DFT results

DFT (PBEsol) run on RhCo3Ag3Cu in P-4m2, -2.25% biaxial strain in the (110) plane (remark: doubtful) finished: total energy per atom referenced to zero strain = 11.61 meV per atom